ωB97M-V//ωB97X-D3(BJ) run on gaseous ZrCl2(Me-amd), name: dichloro(N,N'-dimethylacetamidinato)zirconium (remark: not checked against measurements; a ground state's spin is unsure) finished: adiabatic electron affinity = 0.36 eV